{"formula": "Hg2GeTe4", "sg": "#82", "xc": "r²SCAN+rVV10", "calculated density [g/cc]": 7.15, "ΔE vs. competing phases [meV per atom]": -15, "cohesive energy (E_coh) [eV/atom]": 2.33}
{"formula": "strontium palladium silicide (SrPd2Si2)", "sg": "#139", "xc": "DFT-r2SCAN", "calculated density [g/cc]": 6.39, "ΔE vs. competing phases [meV per atom]": -12, "cohesive energy (E_coh) [eV/atom]": 4.63, "density of states at the Fermi energy [per eV per atom]": 0.54}
{"formula": "P4O3S6", "sg": "#11", "measured": "density 2.13 g/cm³ (monoclinic)", "xc": "r²SCAN+rVV10", "calculated density [g/cc]": 2.22, "ΔE vs. competing phases [meV per atom]": 12, "cohesive energy (E_coh) [eV/atom]": 4.00}
{"formula": "Sb2TeS5", "sg": "#63", "xc": "r²SCAN+rVV10", "calculated density [g/cc]": 3.69, "ΔE vs. competing phases [meV per atom]": 120, "cohesive energy (E_coh) [eV/atom]": 3.01}
{"formula": "zirconium gallium carbide (Zr3GaC4)", "sg": "#221", "xc": "DFT-r2SCAN", "calculated density [g/cc]": 6.40, "ΔE vs. competing phases [meV per atom]": 456, "cohesive energy (E_coh) [eV/atom]": 6.60, "density of states at the Fermi energy [per eV per atom]": 0.32}
{"formula": "Ba2MgAl7 intermetallic", "sg": "#21", "xc": "r²SCAN+rVV10", "calculated density [g/cc]": 3.36, "ΔE vs. competing phases [meV per atom]": -2, "cohesive energy (E_coh) [eV/atom]": 3.51, "density of states at the Fermi energy [per eV per atom]": 0.19}
{"formula": "PtSi64", "sg": "R-3m", "xc": "DFT-r2SCAN", "calculated density [g/cc]": 2.54, "ΔE vs. competing phases [meV per atom]": 38, "cohesive energy (E_coh) [eV/atom]": 4.67}
{"formula": "Y16Al15SiO48", "sg": "P-1", "xc": "r²SCAN0", "calculated density [g/cc]": 5.47, "ΔE vs. competing phases [meV per atom]": 54}